First-principles data

[r²SCAN+rVV10//rev-vdW-DF2] surface reaction cyclo[CH(SiH2)CHCHCHCH]* → (C5H5)* + SiH2* over the Si/Ti-terminated (0001) plane of Ti5Si3 (remark: not checked against measurements; run without spin, with rev-vdW-DF2's change with spin added; the program warned about an electronic state): reaction energy E_rxn, non-interacting separate adsorbates = -0.99 eV